{"formula": "amorphous HfO₂ with 6.7 OH per 100 Å² of surface", "case": "reaction Hf(NMe2)4 → HfC8H24N4(H)* (in which the surface's O-H bond parts, with what it took from the surface in brackets; Hf(NMe2)4 = tetrakis(dimethylamido)hafnium) at a full inhibitor layer of CF3C2H4SH (bound by CF3C2H4SH + OH* → C3H4SF3* + H2O; 3.3 per nm²), A = 1.19 nm² per cell", "xc": "r2SCAN+rVV10", "remark": "not checked against measurements; from a constrained structure, not a true saddle; one patch of a glass that a learned potential made", "transition-state energy relative to the separated reactants [eV]": -0.63, "ΔE‡ (from the adsorbed state) [eV]": 0.17}